First-principles data

Formula  System  Theory  Remark  Breaking Rh-C bond distance at the TS [Å]  Absolute value of the transition-state imaginary frequency, frozen slab [cm-1]  net adsorbate charge at the transition state from Bader analysis [e]  ZPE correction to Ea,fwd [eV]
Rh(CH2CHCH2)(CO)2* → Rh(CH2CHCH2)(CO)* + CO* on NH-precovered Rh(111) (6.0 NH/nm²)  1.01 nm² surface supercell  rev-vdW-DF2  the layer rearranges into a higher form than its reference, and a lower one may exist  2.64  216  -0.39  -0.02